DFT results

We ran HSE06 on CaTaSbO6 in P-31c and found that its electronic dielectric constant is 3.55, its RI is 1.88, its n_max − n_min is 0.260, its sub-bandgap reflectance is 0.094 and its electronic polarizability αe is 13.2 Å³ per formula unit.

We ran r²SCAN on BaTm2ZnO5 in No. 62 and found that its highest polar LO phonon frequency is 616 cm-1.

When Ca3TaN3 in No. 63 is calculated with r²SCAN, the single-axis rms displacement u_rms (Ca, 0 K) is 0.048 Å, the single-axis rms displacement u_rms (Ta, 0 K) is 0.029 Å and the single-axis rms displacement u_rms (N, 0 K) is 0.061 Å.

We ran r2SCAN+SOC on Zr2TiNi3PdAs4 in No. 6 (remark: The undoped crystal's own electrons and holes change the coefficient by 10 μV/K or more up to 10²⁰ per cm³ at 300 K, up to 10²¹ at 600 K and up to 10²¹ at 900 K, and the second set's often at heavier doping and lower temperature too. Those values, of which some even have their sign reversed, hang on the overlap, and on giving electrons and holes the same relaxation time. r2SCAN can close a real gap. HSE06 gives these bands no gap) and found that its Seebeck coefficient α without doping (third most conductive axis, T = 300 K) is -1 uV/K, its Seebeck coefficient α without doping (third most conductive axis, T = 600 K) is -37 uV/K and its Seebeck coefficient α without doping (third most conductive axis, T = 900 K) is -68 uV/K.